clean a-InGaZnO₄ slab, surface Zn atom (bonded to 3 O, and to O of the adsorbate; 1.6 Å below the adsorbate-free surface's top heavy atom) beside adsorbed atomic O, adsorption density 0.86 nm⁻² by HSE06 ΔSCF on r2SCAN+rVV10 geometries (remark: its lab check passed, but had no case like this; one small patch, and a learned potential made the glass; a bond of the surface opens) -> Zn 2p3/2 core-level shift with respect to the substrate line 0.78 eV